Computed values

the Boltzmann equation for a metal (r²SCAN, scaled by Ziman's formula, with PBEsol's spin-orbit correction) gives monoclinic Ba3Pd4Sb4 (barium palladium antimonide) (space group C2/m) a ρph(77 K) from Ziman's formula (r2SCAN, with any SOC correction) of 14.50 micro-ohm cm.